Calculated properties

Crystal; Space group; System; Functional; Remark; Result
Eu3Ta2O8; I41/a; -; DFT (r2SCAN); -; bulk modulus B0 126 GPa
CaCu2; P63/mmc; -; DFT (r2SCAN); -; "shear elastic modulus 23 GPa; Young's modulus of elasticity 63 GPa"
Ag2HgSiTe4; I-4; -; DFT (r2SCAN); -; calculated bandgap energy 0.69 eV
Cs6Cr7Te10; Amm2; -; hybrid DFT (HSE06); -; calculated direct gap Eg^dir 1.80 eV
Mn2FeCo2; I4/mmm; -; DFT (r2SCAN); -; "largest atomic magnetic moment 3.38 μB; net magnetization 0.00 T; abs(P(EF)) 0.00 %; FM stabilisation energy against the most favourable competing order -90 meV per magnetic atom"
FeOsO4; I41md; -; r²SCAN+U with independent particles and r²SCAN+U's gap, where absorption reaches 1 per μm; by direct transitions alone, 0.48 eV above the indirect gap; photon energy at which the absorption coefficient reaches 1 μm⁻¹ 0.63 eV
TlSbS2; P21/c; -; DFT (r2SCAN); -; formation energy from the elements -0.39 eV atom⁻¹
AlTe; R-3m; -; r²SCAN+rVV10; -; net magnetization 0.00 μ_B/atom
BaNi3P8; Cmcm; -; DFT (r2SCAN); -; "maximum phonon frequency ω_max at the Gamma point (no NAC) 553 cm^-1; wavenumber of the softest optical phonon 49 cm^-1; frequency of Ba vibrating in phase with its periodic images 61 cm^-1"
CdIn7Ga2ON9; P1; -; Meep, on r²SCAN with the gap of HSE06; a lower bound; wire-grid polarizer extinction ratio at 193 nm 64.4 dB
Li5Cu3Hf2Ti2O12; C2; gap: HSE06, wavelength: 589, thickness: 500; r²SCAN with independent particles and HSE06's gap, where absorption reaches 1 per μm; by direct transitions alone, 0.14 eV above the indirect gap; photon energy at which the absorption coefficient reaches 1 μm⁻¹ 3.17 eV
(110)-oriented Ca3PbSe4 surface; Pm-3m; -; r²SCAN+rVV10; -; surface formation energy 0.69 J/m²
ordered ZnGe0.5Si0.5As2; I-4; -; DFT (r2SCAN); -; formation energy from the elements -0.25 eV atom⁻¹
Ca4CrIrV2O12; P-1; -; r²SCAN+U, with HSE06's ε∞; -; "highest optical phonon frequency for q → 0 including the nonanalytic term 768 cm^-1; largest principal refractive index 2.89"
TiOSe; P213; gap: G0W0, wavelength: 365, period: 100, width: 30, height: 150; r²SCAN+U with the gap of G0W0 from r²SCAN, with independent particles; -; "real part of the film's complex refractive index at 365 nm 4.06; k_film(365 nm) 1.98"
Tc3H; R-3c; -; r²SCAN, with independent particles; -; "k_film(248 nm) 3.90; real part of the film's complex refractive index at 248 nm 1.48"